UAgLi2Se4 (P2/m) was studied in DFT-r2SCAN, where its N(E_F) equals 0.42 per eV per atom. PtRhCaGe2 (I-4m2) was studied in DFT-r2SCAN, where its 4p-projected electron count per Ge site in the occupied bands equals 3.1 and its centre of gravity of the occupied Ge 4p states with respect to the Fermi energy equals -4.03 eV.